ZrSbSe [Immm] by HSE => calculated VBM–CBM gap 0.00 eV
tetragonal Zr₃S (110) surface [I-4], 15.2 Å film by r²SCAN => average nearest-neighbor distance 2.681 angstrom, slab thickness between the outermost nuclei 13.52 angstrom, shortest interatomic distance d_min 2.606 angstrom
hexagonal Mg₄Ca₃ [P6₃/m] by TM (remark: doubtful: it includes the strain energy of another functional's geometry) => formation energy -0.01 eV/atom
Mg2Ga3AlO8 [C2/m], neutral O vacancy (next to 1 Al, 1 Ga and 2 Mg), 28-atom cell, from the pure elements by r²SCAN => formation energy 5.52 eV
Fe2Ir3Zn [P4/mmm], (110) surface, 5.7 Å film by r²SCAN (remark: doubtful: it includes the strain energy of another functional's geometry) => surface energy γ 2.39 J m⁻²
NaScPb2O6 [R3], neutral Pb vacancy (site 1 of 2), 30-atom cell by GGA-PBEsol => calculated largest eigenvalue gap in the neighborhood of the Fermi level 0.503 eV, calculated highest occupied to lowest unoccupied eigenvalue gap 0.000 eV
YGa2AlN4 [Pmm2], neutral Al-on-Y antisite, 32-atom cell by HSE => calculated largest eigenvalue gap in the neighborhood of the Fermi level 2.932 eV, calculated highest occupied to lowest unoccupied eigenvalue gap 2.932 eV
orthorhombic Ge₅Si₂ [Imm2], neutral germanium vacancy (site 6 of 6), 28-atom cell by r²SCAN => calculated highest occupied to lowest unoccupied eigenvalue gap 0.000 eV
rhombohedral K₂RbSbBr₆ [R3], neutral potassium vacancy (site 1 of 2), 40-atom cell by r²SCAN => average outward displacement of the defect's nearest neighbors 0.180 angstrom, largest displacement magnitude among host-lattice atoms 0.495 angstrom
orthorhombic indium orthoarsenate [Cmcm], neutral oxygen vacancy (3-fold site), 36-atom cell by HSE => calculated largest eigenvalue gap in the neighborhood of the Fermi level 2.941 eV, calculated highest occupied to lowest unoccupied eigenvalue gap 2.941 eV
ZrPd12Bi3 [P4/mmm] by r²SCAN => cell parameter a 4.068 angstrom, unit cell dimension c 16.38 angstrom
cubic Fe₅Hf [F-43m], neutral hafnium on the iron site (16-fold site), 24-atom cell by GGA-PBEsol => density of electronic states g(E) within roughly 0.4 eV on either side of the Fermi level 0.968 states/eV per atom, spin polarisation in the vicinity of the Fermi level -23.68 %, total spin magnetic moment of the cell 35 Bohr magnetons, largest on-site spin moment 2.768 Bohr magnetons
orthorhombic AuKSe (010) surface [Cmcm], 16.3 Å film by r²SCAN => electron affinity χ 2.32 eV
orthorhombic CoV₁₁ (001) surface [Immm], 6.1 Å film by DFT-LDA (remark: doubtful: it includes the strain energy of another functional's geometry) => surface energy γ 3.22 J m⁻²
orthorhombic CdCa₂Sb₂ (010) surface [Pnma], 9.2 Å film by GGA-PBEsol => average nearest-neighbor distance 2.915 angstrom, slab thickness between the outermost nuclei 7.424 angstrom, shortest interatomic distance d_min 2.783 angstrom
monoclinic AlGaIrCa (001) surface [C2/m], 14.2 Å film by vdW-DF-cx => density of electronic states g(E) within roughly 0.2 eV on either side of the Fermi level 0.453 states/eV per atom